Simulation summary

Q: What does DFT-PBEsol give for NaSr3RuO6 (R-3c) (remark: not the ground state)?
A: The maximum local spin moment is 1.622 μB.

Q: What does r²SCAN+D3(BJ) give for Se₂V (P6̄m2, hexagonal)?
A: The maximum local spin moment is 1.103 μB.